Simulation summary

Within HSE06 on r2SCAN geometries, BAs (space group F-43m) doped with S to 1.1×10²¹ cm⁻³ (3.12% substitution of As) (periodic charge-neutral doping, pristine r2SCAN lattice constants, SOC not included) (remark: this method missed its lab check) is found to have a calculated change in E_g on adding as many electrons to the undoped host in jellium of -0.030 eV, an optical effective mass m*_opt of the dopant-free host with as many extra electrons and a uniform neutralizing background of 0.366 mₑ and a bare plasma frequency ω_p of the dopant-free host with equally many electrons in jellium of 2.07 eV.

Sn-substituted AlP (F-43m, 3.12% Sn occupancy on the Al site, 7.6×10²⁰ cm⁻³) (periodic charge-neutral doping, pristine r2SCAN lattice constants, SOC not included) was studied in TASK on r2SCAN geometries (remark: the same calculation in HSE06 missed its lab check), where its calculated change in E_g on adding as many electrons to the undoped host in jellium equals -0.049 eV, its optical effective mass m*_opt of the dopant-free host with as many extra electrons and a uniform neutralizing background equals 0.400 mₑ and its bare plasma frequency ω_p of the dopant-free host with equally many electrons in jellium equals 1.62 eV.

Within HSE06 on r2SCAN+rVV10 geometries, 2H-MoS2 (P63/mmc) substitutionally doped with phosphorus to 5.8×10²⁰ cm⁻³ (1.56% of the sulfur sites) (layered bulk, neutral dopants in a periodic supercell, undoped r2SCAN+rVV10 lattice parameters, without SOC) (remark: this method missed its lab check) is found to have a calculated bandgap shift of the undoped host with the same number of holes and a uniform compensating background of -0.048 eV, a m*_h,opt of the undoped host at matched carrier density with jellium compensation of 0.764 mₑ and an unscreened intraband plasma energy ħω_p of the undoped host cell charged with an equal number of holes in jellium of 1.02 eV.

Within LAK on r2SCAN geometries, AlSb (space group F-43m) doped with Zn to 1.1×10²¹ cm⁻³ (6.25% substitution of Al) (ordered doping with neutral centers, lattice parameters constrained to undoped r2SCAN+rVV10 values, excluding spin-orbit coupling) (remark: the same calculation in HSE06 missed its lab check) is found to have a calculated bandgap shift of the undoped host with the same number of holes and a uniform compensating background of 0.028 eV, a m*_h,opt of the undoped host at matched carrier density with jellium compensation of 0.449 mₑ and an unscreened intraband plasma energy ħω_p of the undoped host cell charged with an equal number of holes in jellium of 1.81 eV.